Calculated properties

Ni2SbTe2 in #194; r2SCAN+rVV10; density ρ: 7.88 g/cc; decomposition energy ΔE_d (compound minus competing phases): -29 meV per atom; atomisation energy per atom: 3.78 eV atom⁻¹; electronic DOS g(E_F): 0.43 per eV per atom
olivine MnMgGeO4; r2SCAN+U; magnetic moment per atom: 0.0 Bohr magnetons per atom
Pd3NiS4 (120) in #84, no spin; r2SCAN (remark: may be polar); surface energy per unit area: 1.0 J m-2
LaIrSb in Pnma; r2SCAN; density ρ: 10.72 g/cc; decomposition energy ΔE_d (compound minus competing phases): 43 meV per atom; atomisation energy per atom: 5.51 eV atom⁻¹; electronic DOS g(E_F): 0.57 per eV per atom
Ga24SnSi7C8N24 in Cm; r2SCANh; calculated bandgap energy: 3.6 eV
CaRh3 in C2/m; r2SCAN; calculated bandgap energy: 0.0 eV
potassium zirconate in #62; HSE06; calculated bandgap energy: 5.4 eV
Zn3HgSe4 in #31; r2SCAN; shear modulus: 24 GPa; Young modulus: 65 GPa
CuVP2O8 in #2; r2SCAN+U+rVV10; bulk elastic modulus: 90 GPa
Al3AgAs2Se2 in #115; r2SCAN+rVV10; bulk elastic modulus: 69 GPa
gallium iodate in #173; r2SCAN; density ρ: 5.15 g/cc; decomposition energy ΔE_d (compound minus competing phases): -42 meV per atom; atomisation energy per atom: 3.10 eV atom⁻¹
Sr2LiO2Cl in #166; r2SCAN; volume per atom: 21 Å³/atom